Calculated properties

amorphous HfO2–Nb2O5 (88.9 mol% HfO2, 11.1 mol% Nb2O5) by r2SCAN meta-GGA (remark: a learned potential made the glass) -> static relative permittivity 20.3
amorphous Ga30Zn29Sn24Si17 oxide by r2SCAN meta-GGA (remark: a learned potential made the glass) -> static relative permittivity 11.6
amorphous Al0.56Hf0.29La0.15O1.34N0.2 by r2SCAN meta-GGA (remark: a learned potential made the glass) -> static relative permittivity 15.3
amorphous Ge11Si37Te13Se39 (at.%) by r2SCAN meta-GGA (remark: a learned potential made the glass) -> static relative permittivity 9.99
amorphous (ZnO)0.586(HfO2)0.251(ZrO2)0.115(In2O3)0.047 by r2SCAN meta-GGA (remark: a learned potential made the glass) -> static relative permittivity 15.8
amorphous Si85N15 (ρ = 2.255 g/cm³) by r2SCAN meta-GGA (remark: a learned potential made the glass) -> static relative permittivity 14.4
amorphous Si oxynitride with 42% N by r2SCAN meta-GGA (remark: a learned potential made the glass) -> static relative permittivity 5.37
amorphous Al0.7Si0.14Hf0.09La0.07O1.26N0.24 by r2SCAN meta-GGA (remark: a learned potential made the glass) -> static relative permittivity 10.6